With r2SCAN+rVV10, we obtain for K2LaPuS4 [P2/m, No. 10] a magnetisation of 0.26 T. With DFT-r2SCAN, we obtain for Sr3CaIr8 [R3m, No. 160] a magnetisation of 0.096 T and a spin polarisation at Fermi level of 5 %. With DFT-r2SCAN, we obtain for V2FePt [P4/mmm, No. 123] a magnetisation of 0.20 T and a spin polarisation at Fermi level of 23 %. With DFT-r2SCAN, we obtain for CrZn5 [P-62m] a magnetisation of 0.57 T and a spin polarisation at Fermi level of -4 %. Calculations on Mg3CrH7 [Cmcm, No. 63] with DFT-r2SCAN yield a magnetisation of 0.12 T and a spin polarisation at Fermi level of -100 %. Calculations on MnSiF6·6H2O [P-3, No. 147] with r2SCAN+U+rVV10 yield a magnetisation of 0.23 T. Calculations on Y2Co12Si7 [P-6, No. 174] with DFT-r2SCAN yield a magnetisation of 0.17 T and a spin polarisation at Fermi level of 31 %. With DFT-r2SCAN, we obtain for TiAgAu4 [Pmmm, No. 47] a magnetisation of 0.11 T and a spin polarisation at Fermi level of 15 %. With DFT-r2SCAN, we obtain for Ba12SrAg5 [Immm] a magnetisation of 0.016 T and a spin polarisation at Fermi level of 9 %. Calculations on MnV3Se6 [R3, No. 146] with DFT-r2SCAN yield a magnetisation of 0.57 T and a spin polarisation at Fermi level of 100 %. Calculations on K4PtO4 [I4/m, No. 87] with DFT-r2SCAN yield a magnetisation of 0.14 T and a spin polarisation at Fermi level of -100 %. Calculations on Cu2Mo(NH3)4(CN)8 [Fdd2, No. 43] with r2SCAN+rVV10 yield a magnetisation of 0.057 T. Calculations on Li3Pu2ZrS6 [C2/m, No. 12] with DFT-r2SCAN yield a magnetisation of 0.52 T and a spin polarisation at Fermi level of 100 %. Calculations on Co24Pt5 [I-43m, No. 217] with DFT-r2SCAN yield a magnetisation of 1.61 T and a spin polarisation at Fermi level of -71 %. Calculations on La5Tl3 [I4/mcm, No. 140] with DFT-r2SCAN yield a magnetisation of 0.048 T and a spin polarisation at Fermi level of 37 %. Calculations on K2UBr4Cl2 [C2/m] with r2SCAN+U yield a magnetisation of 0.074 T. Calculations on Cu2MnTeO6 [R3] with r2SCAN+U yield a magnetisation of 0.32 T and a spin polarisation at Fermi level of 100 %. With DFT-r2SCAN, we obtain for Hf3CrNi12 [P4/mmm, No. 123] a magnetisation of 0.16 T and a spin polarisation at Fermi level of 89 %. With DFT-r2SCAN, we obtain for Ni14RuGa [Amm2] a magnetisation of 0.69 T and a spin polarisation at Fermi level of -63 %. Calculations on Ca3Ni2Zn2As4 [P-3m1] with DFT-r2SCAN yield a magnetisation of 0.027 T and a spin polarisation at Fermi level of -46 %. Calculations on Tl3WBr8 [Cmc21, No. 36] with r2SCAN+U+rVV10 yield a magnetisation of 0.031 T. With r2SCAN+rVV10, we obtain for BaPu2Cl8 [P-1] a magnetisation of 0.41 T. Calculations on Tl2NiBr5 [I4mm] with r2SCAN+U+rVV10 yield a magnetisation of 0.047 T. Calculations on Nb5Co4P4 [I4/m, No. 87] with DFT-r2SCAN yield a magnetisation of 0.32 T and a spin polarisation at Fermi level of -19 %. With DFT-r2SCAN, we obtain for Sr2AgF6 [Cmce, No. 64] a magnetisation of 0.083 T. Calculations on Sc3Mg [P63/mmc] with DFT-r2SCAN yield a magnetisation of 0.21 T and a spin polarisation at Fermi level of 23 %. With DFT-r2SCAN, we obtain for Zr4VGa3 [I4/mcm, No. 140] a magnetisation of 0.15 T and a spin polarisation at Fermi level of 6 %. With r2SCAN+U, we obtain for Li5Ni5Co2O12 [C2, No. 5] a magnetisation of 0.52 T. With DFT-r2SCAN, we obtain for In6Ge2IrO8 [Fm-3m, No. 225] a magnetisation of 0.029 T and a spin polarisation at Fermi level of 56 %. With DFT-r2SCAN, we obtain for Co5Se8 [F-43m, No. 216] a magnetisation of 0.062 T and a spin polarisation at Fermi level of 31 %. With DFT-r2SCAN, we obtain for RbPuF6 [R-3] a magnetisation of 0.26 T. Calculations on KTlUCl6 [P-31c, No. 163] with r2SCAN+U yield a magnetisation of 0.073 T.